GLLB-SC predicts that a freestanding sheet of HfZr₂Se₆ (space group #148) (1-layer) has a calculated Eg (direct) of 2.013 eV.
PBE predicts that a (100) slab of BiCuSeO (space group #129) (slab thickness = 4.0 Å) has a CBM depth below vacuum of 3.48 eV.
PBEsol gives a neutral C-site vacancy in Nb₂SC MAX phase (supercell size: 32 atoms) a DOS within ~0.4 eV of EF of 0.422 states/eV per atom.
HSE06 predicts that ZnTe (zinc telluride) has a calculated Eg (direct) of 2.499 eV. Experiment gives ZnTe (F-43m) a band gap of 2.25 eV (cubic, 300 K).